First-principles data

* tetragonal TiSiO₄ in I-4: hybrid DFT (HSE06) theoretical E_gap 5.94 eV
* ZrSn2O6 in Cmmm: DFT (r2SCAN) formation energy -2.47 eV/atom
* monoclinic KSeO₂F in P2₁/m: r2SCAN+rVV10 ω_max(Γ) without LO-TO splitting 908 cm^-1, dominant Raman peak position (120–400 cm⁻¹ window) 374 cm^-1, Raman efficiency of the most intense line between 120 and 400 cm⁻¹ 430.6 10⁻⁹ per cm and steradian, total Raman scattering efficiency in the 120–400 cm⁻¹ range (excluding LO modes) 547.5 10⁻⁹ per cm and steradian, peak area of the strongest Raman mode in the 120–400 cm⁻¹ region normalized to the area of the entire spectrum 53 %
* L12 TiRh₃: DFT (r2SCAN) formation energy -0.67 eV/atom
* monoclinic SbF₃ in P2₁/m: r2SCAN+rVV10 mass per unit volume 4.87 g cm⁻³, energy relative to the most stable decomposition products 7 meV/atom, cohesive energy E_c 3.87 eV/atom; vs measured: SbF3 (Ama2): density 4.38 g/cm³ (288 to 298 K), cohesive energy 3.66 eV per atom (heats of formation)
* monoclinic ordered GeSe₀.₇₅S₀.₂₅ in Pm: r2SCAN+rVV10, averaged at 300 K mean hole effective mass m_h* 1.06 m_e
* tetragonal Li₂CdZnSb₂ in P-4m2: hybrid DFT (HSE06) theoretical smallest direct gap 1.04 eV, theoretical band gap with SOC 0.66 eV
* cubic RaAc₃Bi₄ in Pm-3m: anisotropic Eliashberg theory in PBEsol anisotropic Eliashberg T_c 0.0 K
* Sc3Ga5O12 in P21: DFT (r2SCAN) formation energy -2.73 eV/atom
* monoclinic ICl in P2₁/c: r2SCAN+rVV10 formation energy -0.25 eV/atom; vs measured: formation enthalpy -8.44 kcal/mol (α, 298 K)
* cubic RhTe in Fm-3m: r2SCAN, from the optical spectrum intraband plasma energy ħω_p 8.19 eV
* tetragonal Rb₄Ba₅W₇O₂₈ in P-4: DFT (r2SCAN) high-frequency dielectric constant ε_∞ 2.99, lowest Γ-point optical vibrational wavenumber 14 cm^-1, highest zone-centre phonon wavenumber with the longitudinal-optical (LO) correction 947 cm^-1